According to r²SCAN+rVV10, bis(ethylcyclopentadienyl)ruthenium adsorbed on a full inhibitor layer of methanesulfonic acid (bound by MeSO3H → CH3SO3* + ½ H2; 5.4 per nm²) on clean Cu(111) (1.48 nm² periodic slab model) (remark: not checked against measurements; the reference layer relaxed to a lower form) has an E<sub>ads</sub> of the molecule (negative = bound) of -0.66 eV. At the rev-vdW-DF2//r²SCAN+rVV10 level, RuO4 adsorbed on a full inhibitor layer of (dimethylamino)trimethylsilane (bound by SiMe3(NMe2) + H* → SiC3H9* + C2H7N; 2.8 per nm²), less one molecule per cell, on amorphous SiO2 with 4.1 OH per nm² (1.45 nm² cell) (remark: not checked against measurements; one patch of a glass that a learned potential made; the slab has a lower form) shows an E<sub>ads</sub> of the molecule (negative = bound) of -0.37 eV. According to r²SCAN+rVV10, HfCl4 adsorbed on a full inhibitor layer of acetic acid (bound by AcOH → C2H3O2* + ½ H2; 7.6 per nm²) on clean Ru(0001) (1.57 nm² periodic slab model) (remark: not checked against measurements) has an E<sub>ads</sub> of the molecule (negative = bound) of -0.37 eV. According to ωB97M-V//r²SCAN+rVV10, HfCl4 adsorbed on a full inhibitor layer of ethanol (bound by EtOH + OH* → C2H5O* + H2O; 5.9 per nm²), less one molecule per cell, on amorphous HfO2 with 6.7 OH per nm² (1.19 nm² cell) (remark: not checked against measurements; it binds more strongly between the inhibitors; one patch of a glass that a learned potential made) has an E<sub>ads</sub> of the molecule (negative = bound) of -0.67 eV. According to rev-vdW-DF2//r²SCAN+rVV10, ZrCl4 adsorbed on a full inhibitor layer of (dimethylamino)trimethylsilane (bound by SiMe3(NMe2) → SiC5H14N* + ½ H2; 2.0 per nm²) on clean W(110) (1.48 nm² periodic slab model) (remark: not checked against measurements; the inhibitors move aside, over an unknown barrier) has an E<sub>ads</sub> of the molecule (negative = bound) of -1.46 eV. At the rev-vdW-DF2//r²SCAN+rVV10 level, MoO2Cl2 adsorbed on a full inhibitor layer of isopropanol (bound by iPrOH + OH* → C3H7O* + H2O; 3.6 per nm²), less one molecule per cell, on amorphous Al<sub>2</sub>O<sub>3</sub> with 7.2×10¹⁴ OH/cm² (1.11 nm² periodic slab model) (remark: not checked against measurements; one patch of a glass that a learned potential made; the slab has a lower form) shows an E<sub>ads</sub> of the molecule (negative = bound) of -1.02 eV. At the HSE06-D3(BJ)//r²SCAN+rVV10 level, HfCl4 adsorbed on a full inhibitor layer of acetylacetone (enol) (bound by Hacac + OH* → C5H7O2* + H2O; 3.0 per nm²) on hydroxylated m-ZrO<sub>2</sub>(-111) with 4.5 bridging OH/nm² (1.33 nm² periodic slab model) (remark: not checked against measurements; the adsorbed precursor has a lower state, perhaps behind a barrier) shows an E<sub>ads</sub> of the molecule (negative = bound) of -0.49 eV. According to optB88-vdW//r²SCAN+rVV10, Mo(CO)6 adsorbed on a full inhibitor layer of acetic acid (bound by AcOH + NH2* → C2H3O2* + NH3; 4.3 per nm²), less one molecule per cell, on NH<sub>2</sub>/NH-terminated amorphous Si<sub>3</sub>N<sub>4</sub> (4.3 NH<sub>2</sub>/nm², 4.3 NH/nm²) (1.16 nm² periodic slab model) (remark: not checked against measurements; one patch of a glass that a learned potential made; the slab has a lower form) has an E<sub>ads</sub> of the molecule (negative = bound) of -0.77 eV. At the r²SCAN+rVV10 level, MoOF4 adsorbed on a full inhibitor layer of bis(dimethylamino)dimethylsilane (bound by SiMe2(NMe2)2 → SiC4H12N* + C2H6N*; 1.1 per nm²), less one molecule per cell, on clean (100)-oriented TiN surface (1.78 nm² periodic slab model) (remark: not checked against measurements; its electronic state is in doubt) shows an E<sub>ads</sub> of the molecule (negative = bound) of -5.46 eV. According to rev-vdW-DF2//r²SCAN+rVV10, bis(ethylcyclopentadienyl)ruthenium adsorbed on a full inhibitor layer of ethanol (bound by EtOH → C2H5O* + ½ H2; 5.4 per nm²) on clean Co(0001) (1.47 nm² periodic slab model) (remark: not checked against measurements) has an E<sub>ads</sub> of the molecule (negative = bound) of -0.55 eV. According to r²SCAN+rVV10, 3-hexyne adsorbed on amorphous TiO2 with 4.1 OH per nm² (1.46 nm² cell) (remark: not checked against measurements; one patch of a glass that a learned potential made) has an E<sub>ads</sub> of the molecule (negative = bound) of -0.94 eV.